formula	symmetry	case	lab value	functional	result
CdLiBSe3	P2_1	-	-	HSE06	calculated E_gap 2.90 eV
AlScMgO4	R3m	temperature: 300	-	Boltzmann equation in PET-MAD, on a structure that the potential relaxed and DFT didn't	proportion of lattice thermal conductivity due to interband phonon tunnelling at room temperature (Boltzmann transport, machine-learned interatomic potential) 2 %; proportion of heat-carrying phonon scattering due to 4-phonon interactions at room temperature (Peierls-Boltzmann equation, machine-learning force field) 4 %; phonon MFP at 50% of cumulative κ_L at room temperature from the Boltzmann transport equation with an MLIP 49.1 nm
Na6Nb3SbO4(PO4)6	P1	-	-	BEEF-vdW	volume 13.3 A^3/atom
InSe	R-3m	-	InSe (phase not stated): band gap 1.2 eV	HSE06	calculated E_gap 1.11 eV
SnPtSe	R3	-	-	r2SCAN	ion-clamped dielectric constant 20.71; frequency of the softest optical mode at the Brillouin-zone center 82 cm-1; highest zone-centre vibrational frequency including the LO shift 218 cm-1
AuAsTe2	P3m1	-	-	HSE06	calculated E_gap 0.34 eV
Rb2Pb2O3	R-3m	-	-	a calculation of effective masses (r²SCAN on HSE06's structure, without spin-orbit coupling)	smallest principal effective mass of holes 0.35 m_0; maximum eigenvalue of the hole effective-mass tensor 0.48 m_0; DOS effective mass m_d* for holes 0.36 m_0; separation ΔE between the top valence band and the next lower band at the hole band edge 1.30 eV; minimum splitting between the top two valence bands near the VBM 1.21 eV
HfPbO3	Ima2	-	-	r2SCAN	formation energy from the elements -2.76 eV/atom